Y2Mo2O7 [Fd-3m], Ca substituting for Y, 1 in 8 by BEEF-vdW (remark: doubtful: it includes the strain energy of another functional's geometry) => substitution energy 0.9 eV
La2 Pt2 Sc1 [P4/mbm], Co_Pt defect, 1 in 12 by DFT (r2SCAN) => substitution energy 2.8 eV
Ni1 Sc3 Zn2 [C2/m], Pt_Ni defect, 1 in 4 by MS1 (remark: doubtful: it includes the strain energy of another functional's geometry) => substitution energy -1.9 eV
Ba1 K2 S4 Th1 [P2/m], Nb_Th defect, 1 in 4 by DFT (r2SCAN) => substitution energy 4.6 eV
Ga3 Ge1 Sr4 [Pmm2], Ca_Sr defect (next to 5 Ga and 2 Ge), 1 in 16 by DFT (r2SCAN) => substitution energy 0.0 eV
Cd1 Pb2 Se1 Te2 [P-3m1], Bi_Te defect, 1 in 8 by r2SCAN-L (remark: doubtful: it includes the strain energy of another functional's geometry) => substitution energy 1.8 eV
Ca1 Ga4 [I4/mmm], Na_Ca defect, 1 in 9 by BEEF-vdW (remark: doubtful: it includes the strain energy of another functional's geometry) => substitution energy 1.0 eV
Al5 As5 Ga1 Sb1 [P3m1], P_Sb defect, 1 in 4 by DFT-PBEsol => substitution energy -1.1 eV
Al12 Mo1 [Im-3], Nb_Al defect, 1 in 48 by SCAN+rVV10 (remark: doubtful: it includes the strain energy of another functional's geometry) => substitution energy 0.4 eV
D019 Ti3In, Co_Ti defect, 1 in 18 by SOGGA (remark: doubtful: it includes the strain energy of another functional's geometry) => substitution energy 0.7 eV
As6 Ga1 In5 [P3m1], P_As defect (site 6 of 6), 1 in 18 by hybrid DFT (HSE06) (remark: doubtful: it includes the strain energy of another functional's geometry) => substitution energy 0.0 eV
Mo1 V7 [R-3m], Fe_Mo defect, 1 in 4 by DFT (r2SCAN) => substitution energy 0.1 eV
Al5 Mo1 [R-3c], Ni_Al defect (next to 9 Al and 3 Mo), 1 in 40 by hybrid DFT (HSE06) (remark: doubtful) => substitution energy -0.5 eV
Be1 Te5 Zn4 [R3m], Ga_Zn defect (site 3 of 4), 1 in 16 by SevenNet-l3i5 (machine-learned potential) => substitution energy 0.2 eV
Al2 Sc9 Zr1 [P4/mmm], Ge_Al defect, 1 in 4 by DFT (LDA) (remark: doubtful: it includes the strain energy of another functional's geometry) => substitution energy -0.7 eV
Sn2SiGe3 [P1], Bi substituting for Ge (site 3 of 6), 1 in 12 by r2SCAN+rVV10+SOC (remark: doubtful) => substitution energy 1.1 eV
Ag1 Ba2 Ge3 Zn4 [P-4m2], Mg_Ag defect, 1 in 4 by hybrid DFT (HSE06) => substitution energy 0.0 eV
Au1 Li1 P2 [Cc], Zn_Au defect, 1 in 10 by AM05 (remark: doubtful: it includes the strain energy of another functional's geometry) => substitution energy 0.7 eV
Ge4 Sn3 [R-3m], Ga_Ge defect (site 2 of 4), 1 in 24 by hybrid DFT (HSE06) (remark: doubtful: it includes the strain energy of another functional's geometry) => substitution energy 0.3 eV
Au1 C1 Ti3 [Pm-3m], Si_C defect, 1 in 8 by r2SCAN+rVV10 => substitution energy 4.9 eV
B2 VRu [Pm-3m], Re substituting for V, 1 in 16 by r2SCAN+D3(BJ)-ATM => substitution energy 0.9 eV
Ag2CdSnSe4 [I-42m], Bi substituting for Se, 1 in 20 by DFT-PBEsol => substitution energy 1.4 eV
Al1 Cu2 Ga1 Te4 [I-4], Ge_Al defect, 1 in 4 by hybrid DFT (HSE06) (remark: doubtful: it includes the strain energy of another functional's geometry) => substitution energy 2.0 eV
huntite CaMg3C4O12, Se_O defect (site 2 of 3), 1 in 24 by SCAN+rVV10 (remark: doubtful: it includes the strain energy of another functional's geometry) => substitution energy 5.8 eV